Al2Ca3Si3O12 garnet; r2SCAN+D3; elastic stiffness constant C33: 334 GPa; elastic stiffness constant C44: 106 GPa; elastic stiffness constant C66: 106 GPa; vs expt.: C44 = 104.6 GPa (grossular, garnet, single crystal, 298 K, 99 mol% grossular)